DFT results

| formula | case | theory | remark | result |
|---|---|---|---|---|
| 5-layer stack of WS2 in AbA CaC AcA CaC AcA stacking | site order: bottom to top, uppercase = anion | optB86b-vdW | not checked against measurements | vdW gap d_vdW between layers 1 and 2 from the bottom (atomic plane to atomic plane) 3.068 Å; vdW gap d_vdW between layers 2 and 3 from the bottom (atomic plane to atomic plane) 3.076 Å; vdW gap d_vdW between layers 3 and 4 from the bottom (atomic plane to atomic plane) 3.076 Å; vdW gap d_vdW between layers 4 and 5 from the bottom (atomic plane to atomic plane) 3.077 Å |
| 5-layer stack of BN in Ab Ba Ab Ba Ab stacking | site order: bottom to top, uppercase = anion | rev-vdW-DF2 | not checked against measurements | vdW gap d_vdW between layers 1 and 2 from the bottom (atomic plane to atomic plane) 3.284 Å; vdW gap d_vdW between layers 2 and 3 from the bottom (atomic plane to atomic plane) 3.271 Å; vdW gap d_vdW between layers 3 and 4 from the bottom (atomic plane to atomic plane) 3.271 Å; vdW gap d_vdW between layers 4 and 5 from the bottom (atomic plane to atomic plane) 3.284 Å |
| 6L-WSe2 in the AbA-BcB-AbA-BcB-AbA-BcB configuration | site order: bottom to top, uppercase = anion | optB86b-vdW | not checked against measurements | vdW gap d_vdW between layers 1 and 2 from the bottom (atomic plane to atomic plane) 3.194 Å; vdW gap d_vdW between layers 2 and 3 from the bottom (atomic plane to atomic plane) 3.194 Å; vdW gap d_vdW between layers 3 and 4 from the bottom (atomic plane to atomic plane) 3.195 Å; vdW gap d_vdW between layers 4 and 5 from the bottom (atomic plane to atomic plane) 3.194 Å; vdW gap d_vdW between layers 5 and 6 from the bottom (atomic plane to atomic plane) 3.196 Å |
| 5-layer MoS2 slab with the stacking sequence AbA-BcB-CaC-AbA-BcB | site order: bottom to top, uppercase = anion | r2SCAN+rVV10 | - | vdW gap d_vdW between layers 1 and 2 from the bottom (atomic plane to atomic plane) 3.101 Å; vdW gap d_vdW between layers 2 and 3 from the bottom (atomic plane to atomic plane) 3.093 Å; vdW gap d_vdW between layers 3 and 4 from the bottom (atomic plane to atomic plane) 3.093 Å; vdW gap d_vdW between layers 4 and 5 from the bottom (atomic plane to atomic plane) 3.102 Å |
| a 4-layer stack of MoSe2 in AbA BcB CbC BaB stacking | sites lettered from the bottom, anions in capitals | rev-vdW-DF2 | not checked against measurements | vdW gap d_vdW between layers 1 and 2 from the bottom (atomic plane to atomic plane) 3.154 Å; vdW gap d_vdW between layers 2 and 3 from the bottom (atomic plane to atomic plane) 3.164 Å; vdW gap d_vdW between layers 3 and 4 from the bottom (atomic plane to atomic plane) 3.155 Å |